DFT results

B1WC run on GaZn2LiS4 (space group I-42m) finished: calculated E_gap = 3.54 eV
DFT (r2SCAN) run on alpha-tellurium dioxide (space group P4_12_12), +1% biaxial strain in the (001) plane finished: calculated E_gap = 3.37 eV [expt.: unstrained TeO2 (P41212): optical gap 3.5 eV]
hybrid DFT (HSE06) run on Hf4B2GeZn (space group P-6m2) finished: calculated E_gap = 0.00 eV
SOGGA run on RaAs2O6 (space group P-31m), +2.4% uniaxial strain along [1-100] finished: calculated E_gap = 3.07 eV
DFT-PBEsol run on SnCu5 (space group Cmmm), at 8 GPa finished: calculated E_gap = 0.00 eV [expt.: SnCu5 (phase not stated) at ambient pressure: band gap 0 eV (metallic, no gap)]
B1WC run on Hg3MgSe2Te2 (space group Cmm2) finished: calculated E_gap = 0.67 eV
HSE06+D3(BJ) run on chloranil (C6Cl4O2) finished: calculated E_gap = 2.52 eV
B3PW91 run on tetragonal bismuth ferrite (remark: doubtful: the step to a band edge, which was taken from another method's bands, may not hold here) finished: calculated E_gap = 3.56 eV